{"formula": "Rb2LaBiTe4", "sg": "P2/m", "xc": "r2SCAN+rVV10", "Rb 4p electron count per atom (filled states)": 6.0, "barycentre of the filled part of the Rb 4p band referenced to the valence band edge E_v [eV]": -10.78, "La 5d electron count per atom (filled states)": 1.8, "La 4f electron count per atom (filled states)": 0.2, "barycentre of the filled part of the La 4f band referenced to the valence band edge E_v [eV]": -0.55, "Bi 6s electron count per atom (filled states)": 2.0}
{"formula": "Sr3Mg4Pd4", "sg": "Immm, #71", "xc": "r2SCAN meta-GGA", "Pd 4d electron count per atom (filled states)": 9.7, "barycentre of the filled part of the Pd 4d band referenced to the Fermi energy [eV]": -2.91}
{"formula": "SrPt2Al2", "sg": "I4/mmm, #139", "xc": "r2SCAN meta-GGA", "Pt 5d electron count per atom (filled states)": 9.2, "barycentre of the filled part of the Pt 5d band referenced to the Fermi energy [eV]": -3.77, "Al 3p electron count per atom (filled states)": 2.1, "barycentre of the filled part of the Al 3p band referenced to the Fermi energy [eV]": -3.84}
{"formula": "FePd6Au2", "sg": "C2/m", "xc": "r2SCAN meta-GGA", "Fe 3d electron count per atom (filled states)": 6.3, "barycentre of the filled part of the Fe 3d band referenced to the Fermi energy [eV]": -4.13, "Pd 4d electron count per atom (filled states)": 9.3, "barycentre of the filled part of the Pd 4d band referenced to the Fermi energy [eV]": -2.50, "Au 5d electron count per atom (filled states)": 9.7, "barycentre of the filled part of the Au 5d band referenced to the Fermi energy [eV]": -4.38}
{"formula": "Cu(O2)(SeO3)", "sg": "P212121, #19", "xc": "r2SCAN meta-GGA", "Cu 3d electron count per atom (filled states)": 9.2, "barycentre of the filled part of the Cu 3d band referenced to the valence band edge E_v [eV]": -2.25, "Se 4p electron count per atom (filled states)": 2.1, "barycentre of the filled part of the Se 4p band referenced to the valence band edge E_v [eV]": -4.85, "O 2p electron count per atom (filled states)": 4.5, "barycentre of the filled part of the O 2p band referenced to the valence band edge E_v [eV]": -3.80}
{"formula": "VTe4I", "sg": "P-1", "xc": "r2SCAN+rVV10", "V 3d electron count per atom (filled states)": 4.1, "barycentre of the filled part of the V 3d band referenced to the valence band edge E_v [eV]": -1.60, "Te 5s electron count per atom (filled states)": 1.9, "barycentre of the filled part of the Te 5s band referenced to the valence band edge E_v [eV]": -11.13, "Te 5p electron count per atom (filled states)": 4.0, "barycentre of the filled part of the Te 5p band referenced to the valence band edge E_v [eV]": -2.93}
{"formula": "W11MoO36", "sg": "Pmmm, #47", "xc": "r2SCAN meta-GGA", "W 5d electron count per atom (filled states)": 3.0, "barycentre of the filled part of the W 5d band referenced to the valence band edge E_v [eV]": -4.60, "Mo 4d electron count per atom (filled states)": 3.3, "barycentre of the filled part of the Mo 4d band referenced to the valence band edge E_v [eV]": -4.51, "O 2p electron count per atom (filled states)": 4.8, "barycentre of the filled part of the O 2p band referenced to the valence band edge E_v [eV]": -2.84}
{"formula": "CaCo4O8", "sg": "C2/m, #12", "xc": "r2SCAN+U", "Co 3d electron count per atom (filled states)": 7.1, "barycentre of the filled part of the Co 3d band referenced to the valence band edge E_v [eV]": -2.61, "O 2p electron count per atom (filled states)": 4.9, "barycentre of the filled part of the O 2p band referenced to the valence band edge E_v [eV]": -3.60}
{"formula": "RbTl2UCl8", "sg": "P2/m, #10", "xc": "r2SCAN+rVV10", "U 5f electron count per atom (filled states)": 2.7, "barycentre of the filled part of the U 5f band referenced to the valence band edge E_v [eV]": -1.66, "Cl 3p electron count per atom (filled states)": 5.3, "barycentre of the filled part of the Cl 3p band referenced to the valence band edge E_v [eV]": -2.37}
{"formula": "KCrAs2O7", "sg": "P-1", "xc": "r2SCAN+U", "K 3p electron count per atom (filled states)": 6.0, "barycentre of the filled part of the K 3p band referenced to the valence band edge E_v [eV]": -11.91, "Cr 3d electron count per atom (filled states)": 4.0, "barycentre of the filled part of the Cr 3d band referenced to the valence band edge E_v [eV]": -1.88, "As 4s electron count per atom (filled states)": 0.5, "barycentre of the filled part of the As 4s band referenced to the valence band edge E_v [eV]": -9.32}
{"formula": "CrNi2Rh3", "sg": "Cmmm", "xc": "r2SCAN meta-GGA", "Cr 3d electron count per atom (filled states)": 4.9, "barycentre of the filled part of the Cr 3d band referenced to the Fermi energy [eV]": -2.46, "Ni 3d electron count per atom (filled states)": 8.7, "barycentre of the filled part of the Ni 3d band referenced to the Fermi energy [eV]": -2.26, "Rh 4d electron count per atom (filled states)": 8.3, "barycentre of the filled part of the Rh 4d band referenced to the Fermi energy [eV]": -3.03}
{"formula": "Ba2RhPtZn6", "sg": "Fm-3m, #225", "xc": "r2SCAN meta-GGA", "Zn 3d electron count per atom (filled states)": 10, "barycentre of the filled part of the Zn 3d band referenced to the Fermi energy [eV]": -7.14}
{"formula": "Gd2Ir2Cu", "sg": "Immm, #71", "xc": "r2SCAN meta-GGA", "Gd 5d electron count per atom (filled states)": 2.1, "barycentre of the filled part of the Gd 5d band referenced to the Fermi energy [eV]": -2.82, "Gd 4f electron count per atom (filled states)": 7.1, "barycentre of the filled part of the Gd 4f band referenced to the Fermi energy [eV]": -4.98, "Ir 5d electron count per atom (filled states)": 8.1, "barycentre of the filled part of the Ir 5d band referenced to the Fermi energy [eV]": -2.60}
{"formula": "Tl2Sc2TeS6", "sg": "C2/m", "xc": "r2SCAN+rVV10", "Te 5p electron count per atom (filled states)": 2.9, "S 3p electron count per atom (filled states)": 4.7, "barycentre of the filled part of the S 3p band referenced to the valence band edge E_v [eV]": -2.48}
{"formula": "Ga3AlN4", "sg": "Pm", "xc": "r2SCAN meta-GGA", "Ga 4s electron count per atom (filled states)": 0.7, "barycentre of the filled part of the Ga 4s band referenced to the valence band edge E_v [eV]": -7.17, "Ga 4p electron count per atom (filled states)": 1.0, "barycentre of the filled part of the Ga 4p band referenced to the valence band edge E_v [eV]": -3.24, "Al 3p electron count per atom (filled states)": 0.8, "barycentre of the filled part of the Al 3p band referenced to the valence band edge E_v [eV]": -3.30}
{"formula": "RbTlSe3", "sg": "Cmc21, #36", "xc": "r2SCAN+rVV10", "Rb 4p electron count per atom (filled states)": 6.0, "barycentre of the filled part of the Rb 4p band referenced to the valence band edge E_v [eV]": -10.99, "Tl 6s electron count per atom (filled states)": 1.9, "barycentre of the filled part of the Tl 6s band referenced to the valence band edge E_v [eV]": -4.60, "Tl 6p electron count per atom (filled states)": 1.0, "Se 4p electron count per atom (filled states)": 4.4}
{"formula": "Sr2Ir4InGe3", "sg": "P-4m2, #115", "xc": "r2SCAN meta-GGA", "Ir 5d electron count per atom (filled states)": 8.3, "barycentre of the filled part of the Ir 5d band referenced to the Fermi energy [eV]": -2.78, "In 5s electron count per atom (filled states)": 1.2, "barycentre of the filled part of the In 5s band referenced to the Fermi energy [eV]": -6.24, "In 5p electron count per atom (filled states)": 2.0, "barycentre of the filled part of the In 5p band referenced to the Fermi energy [eV]": -3.94}
{"formula": "Ca2Au4Zn3In", "sg": "P-4m2, #115", "xc": "r2SCAN meta-GGA", "Au 5d electron count per atom (filled states)": 9.8, "barycentre of the filled part of the Au 5d band referenced to the Fermi energy [eV]": -4.88, "Zn 3d electron count per atom (filled states)": 10, "barycentre of the filled part of the Zn 3d band referenced to the Fermi energy [eV]": -7.56, "In 5s electron count per atom (filled states)": 1.6, "barycentre of the filled part of the In 5s band referenced to the Fermi energy [eV]": -5.66}
{"formula": "C9H12CuN4O4", "sg": "P-1, #2", "xc": "r2SCAN+rVV10", "Cu 3d electron count per atom (filled states)": 9.3, "barycentre of the filled part of the Cu 3d band referenced to the valence band edge E_v [eV]": -2.02, "C 2p electron count per atom (filled states)": 2.6, "barycentre of the filled part of the C 2p band referenced to the valence band edge E_v [eV]": -5.24, "O 2p electron count per atom (filled states)": 4.9, "barycentre of the filled part of the O 2p band referenced to the valence band edge E_v [eV]": -3.53}
{"formula": "CaLaMg10", "sg": "Pmmm, #47", "xc": "r2SCAN meta-GGA", "La 5d electron count per atom (filled states)": 3.0, "barycentre of the filled part of the La 5d band referenced to the Fermi energy [eV]": -1.15, "La 4f electron count per atom (filled states)": 0.1, "barycentre of the filled part of the La 4f band referenced to the Fermi energy [eV]": -0.86}
{"formula": "PbCl4", "sg": "C2/c, #15", "xc": "r2SCAN+rVV10", "Pb 6s electron count per atom (filled states)": 1.3, "barycentre of the filled part of the Pb 6s band referenced to the valence band edge E_v [eV]": -7.98, "Pb 6p electron count per atom (filled states)": 1.6, "Cl 3p electron count per atom (filled states)": 5.3, "barycentre of the filled part of the Cl 3p band referenced to the valence band edge E_v [eV]": -1.21}
{"formula": "EuPdSbO6", "sg": "P-31c, #163", "xc": "r2SCAN meta-GGA", "Eu 5d electron count per atom (filled states)": 1.0, "barycentre of the filled part of the Eu 5d band referenced to the valence band edge E_v [eV]": -3.18, "Eu 4f electron count per atom (filled states)": 6.2, "barycentre of the filled part of the Eu 4f band referenced to the valence band edge E_v [eV]": -1.09, "Pd 4d electron count per atom (filled states)": 7.8, "barycentre of the filled part of the Pd 4d band referenced to the valence band edge E_v [eV]": -3.70}
{"formula": "Hf4CuSnC2", "sg": "P-6m2, #187", "xc": "r2SCAN meta-GGA", "Sn 5p electron count per atom (filled states)": 2.8, "barycentre of the filled part of the Sn 5p band referenced to the Fermi energy [eV]": -3.38, "C 2p electron count per atom (filled states)": 3.3, "barycentre of the filled part of the C 2p band referenced to the Fermi energy [eV]": -3.68}
{"formula": "Pu(TeO3)2", "sg": "P21/c, #14", "xc": "r2SCAN+U", "Pu 6d electron count per atom (filled states)": 1.4, "barycentre of the filled part of the Pu 6d band referenced to the valence band edge E_v [eV]": -3.65, "Pu 5f electron count per atom (filled states)": 4.7, "barycentre of the filled part of the Pu 5f band referenced to the valence band edge E_v [eV]": -1.58, "Te 5s electron count per atom (filled states)": 1.3, "barycentre of the filled part of the Te 5s band referenced to the valence band edge E_v [eV]": -8.11}